DFT (PBEsol) predicts that V_Ti^{×} in CuRhTi (I4mm) (27-atom supercell, referenced to the pure elements) has a defect formation energy of 3.60 eV.
DFT (PBEsol) gives V_La^{×} (next to 6 La and 8 Mg) in La3Mg4Sc (P4/mmm) (32-atom supercell, referenced to the pure elements) a defect formation energy of 1.62 eV.
DFT (PBEsol) predicts that V_O^{×} (next to 1 In) in Ba2BrInO3 (P4/nmm) (28-atom supercell, referenced to the pure elements) has a defect formation energy of 4.24 eV.
PET-OMAD-S (machine-learned potential) predicts that V_Mo^{×} (site 3 of 4) in Mo3TaW5 (P-1) (36-atom supercell, referenced to the pure elements) has a defect formation energy of 3.49 eV.